Calculated properties

formula, space group, case, method, remark, result
LaAgHf2O6, P4/mmm, -, PBE, -, volumetric mass density 8.433 g/cm3; mean nearest-neighbour (NN) spacing 2.209 Å; length of lattice vector a 4.068 Å; cell length c 8.327 Å; avg. NN distance at the Hf site (6 neighbors) 2.066 Å
HfTa2Nb4N7, Cm, +1% biaxial strain in the (001) plane, PET-MAD-S 1.6 (machine-learned potential), -, volume per atom 11.1 A^3/atom
NaScCrO4 (sodium scandium chromium oxide), P2_1, -, PBE+U, -, length of lattice vector a 3.062 Å; b 9.300 Å; cell length c 10.87 Å; β angle of the conventional unit cell 90.80 deg
Ag-Cd compound Ag3Cd, P6_3/mmc, -, AM05, -, DOS near EF (about ±0.2 eV) 0.226 states/eV per atom
SiIn, Fm-3m, -, PBEsol, without LO-TO splitting, maximum zone-center phonon frequency (no LO-TO splitting) 215 1/cm
B2 cesium bromide, -, -, PBEsol+D3(BJ), -, electron effective mass m* 0.40 mₑ
TiMoSe4, P-6m2, -, r²SCAN+rVV10, -, DOS near EF (about ±0.2 eV) 0.174 states/eV per atom
In2GaSb3, Imm2, -, LDA, -, volume per atom 31.7 A^3/atom